First-principles data

TiSi₅N₈ (R-3m) by DFT (PBE) -> directionally averaged hole effective mass (harmonic mean) 0.585 m_e
MgGa₂N₂ (R-3m) by PBE+D3 -> directionally averaged hole effective mass (harmonic mean) 0.298 m_e
ZnAl2Se4 (I-4) by DFT (PBE) (remark: doubtful) -> directionally averaged hole effective mass (harmonic mean) 0.431 m_e
ordered Hf₀.₅Zr₀.₂₅Ti₀.₂₅O₂ (I-4), -1.2% biaxial strain in the (100) plane by r2SCAN+D3(BJ) -> directionally averaged hole effective mass (harmonic mean) 1.688 m_e, strain energy Es 3.613 meV per atom, average in-plane normal stress (+ tensile, − compressive) -4.994 GPa
ScGa2Al3N6 (C2/m) by r2SCAN meta-GGA -> directionally averaged hole effective mass (harmonic mean) 0.626 m_e
SnZnTe₂, 2D sheet by r2SCAN meta-GGA -> directionally averaged hole effective mass (harmonic mean) 0.203 m_e
Pb3SnTi2O9 (Pmm2) by DFT (PBEsol) (remark: doubtful) -> directionally averaged hole effective mass (harmonic mean) 0.540 m_e
ordered Rb₁.₅K₁.₅CuO (P-4m2) by PBE+U (remark: doubtful: the gap is so narrow that the bands may be inverted) -> directionally averaged hole effective mass (harmonic mean) 1.212 m_e
ordered Na₀.₅Li₀.₅NbO₃ (R3) by RPBE -> directionally averaged hole effective mass (harmonic mean) 2.961 m_e
Ga₄Al₂P₅As (Pmm2), -0.5% uniaxial strain along [010] by DFT (PBEsol) -> directionally averaged hole effective mass (harmonic mean) 0.232 m_e, strain energy Es 0.209 meV per atom, σ (uniaxial, tension positive) -0.652 GPa
BaPbTi2O6 (I4mm) by DFT (PBE) (remark: doubtful) -> directionally averaged hole effective mass (harmonic mean) 1.552 m_e
InGaAlP₃ (P3m1), +2.25% biaxial strain in the (11-20) plane by DFT (PBEsol) -> directionally averaged hole effective mass (harmonic mean) 0.253 m_e, strain energy Es 10.66 meV per atom, average in-plane normal stress (+ tensile, − compressive) 3.450 GPa